AgSiF6 (space group P-1, #2)
functional: r2SCAN
energy required to liberate one F2 molecule: 2.73 eV per molecule
mass of F2 liberated in step 1 per unit mass of starting material: 7.6 %

PdF4 (space group Fdd2, #43)
functional: r2SCAN
energy required to liberate one F2 molecule: 1.77 eV per molecule
mass of F2 liberated in step 1 per unit mass of starting material: 10.4 %

Pd2SnF12 (space group R-3)
functional: r2SCAN
remark: the crystal is unstable
energy required to liberate one F2 molecule: 0.85 eV per molecule